Computed values

## tetragonal Ag2Ge2Sr in I4/mmm
DFT (r2SCAN) results
heat of formation: -0.36 eV/atom

## Bi2NiMnO6 in C2/c
r2SCAN+U results
heat of formation: -1.50 eV/atom

## Cu2B2S3 in R-3c
DFT (PBE) results
heat of formation: 0.00 eV/atom

## triclinic AlH2S4Sc in P1
r2SCAN+rVV10 results
heat of formation: -1.12 eV/atom